Q: What does DD-PBE0 give for an O vacancy in amorphous InGaZnO4 (cooled at 270 K/ps) (168-atom sample no. 6, Fermi level at the conduction band minimum, against ½O2) (remark: a learned potential made the glass; not checked against measurements)?
A: The formation energy at the most stable site (charge +2) is 2.79 eV and the formation energy at the most stable site (charge 0) is 2.36 eV.

Task: estimate the ωB97M-V//r2SCAN+rVV10 result for the etch step (*O)3Si(OH) + HI(g) → (*O)3SiI + H2O(g) (HI replacing OH) on α-cristobalite SiO2(101) with 4.9 single silanols per nm² (1.63 nm² cell) (remark: not checked against measurements).
Answer: adsorption energy before reaction (negative if bound) -0.20 eV, reaction energy (from the separated reactants to the separated products) 0.46 eV, reaction energy (from the separated reactants to the separated products, at the best site found) 0.39 eV, reaction energy (from the separated reactants to the adsorbed products, before desorption) -0.08 eV and desorption energy of the gaseous product 0.54 eV

Task: estimate the DFT (r2SCAN) result for Al on a Ni site at the Σ9 (221)[1-10] symmetric tilt grain boundary of CsCl-structured NiAl (one antisite atom per 0.74 nm²) (remark: not checked against measurements; the cut leaves faces that lie above the crystal's plain ones).
Answer: Rice-Wang change in the work of separation per antisite atom (negative if embrittling) (antisite atom at its most stable site on either fracture surface) -0.96 eV, change in the work of separation per area (antisite atom at its most stable site on either fracture surface) -0.21 J/m² and free-surface segregation energy from a substitutional site in bulk NiAl (negative if bound) (antisite atom at its most stable site on either fracture surface) -2.18 eV

Q: What does DFT-PBEsol give for (Al + F)-doped rutile TiO2 (8-f.u. cell, 1 Ti replaced with Al, 1 O replaced with F) (lowest-energy arrangement considered, 0% biaxial epitaxial strain, (110) film, space group Cm, No. 8) (remark: not checked against measurements)?
A: The lowest zone-center optical phonon (24-atom cell, no LO-TO splitting) is 63 cm-1 and the highest zone-center optical phonon (24-atom cell, no LO-TO splitting) is 810 cm-1.

Task: estimate the DFT (r2SCAN) result for O vacancy in the vicinity of the a-InGaZnO4/a-SiO2 interface (3.1 Å from interface 2 on the amorphous InGaZnO4 side) (remark: one site in one model; shallow levels aren't counted; a lower structure may be missing).
Answer: stable charge with the Fermi level at the VBM of amorphous InGaZnO4 2 e and stable charge with the Fermi level at the CBM of amorphous InGaZnO4 0.00 e

Task: estimate the CCSD(T)//ωB97X-D3(BJ) result for the homogeneous gas reaction MoBr4 + H → MoBr3 + HBr (abstraction by H) (remark: the same calculation in ωB97M-V missed its lab check on transition metals' reaction enthalpies).
Answer: reaction enthalpy at 298 K -91.2 kJ/mol

Task: estimate the transition-state theory on rev-vdW-DF2//r2SCAN+rVV10 result for the reaction HfCp(NMe2)3 → C11H22HfN3* + H* (by C-H scission; HfCp(NMe2)3 = (cyclopentadienyl)tris(dimethylamido)hafnium) at a full inhibitor layer of pyridine (bound by pyridine → C5H4N* + ½ H2; 4.7 per nm²) on clean Cu(111) (1.48 nm² surface unit cell, gas-phase pressure of 10 Pa) (remark: not checked against measurements; a product has no bond to the surface, and might desorb; assumes that the H is carried off; the inhibitors move aside, over an unknown barrier; with estimated vibrations).
Answer: log10 of the net rate per site in s⁻¹, ignoring competing reactions (150 °C) -28.6, log10 of the net rate per site in s⁻¹, ignoring competing reactions (250 °C) -23.6 and log10 of the net rate per site in s⁻¹, ignoring competing reactions (350 °C) -20.2

Task: estimate the rev-vdW-DF2 result for W(NtBu)2(NMe2)2 adsorbed on Ru(0001), with a full layer of H in fcc hollows (molecular adsorption, coverage 0.63 nm⁻²) (remark: not checked against measurements).
Answer: adsorption energy (negative if bound) -0.84 eV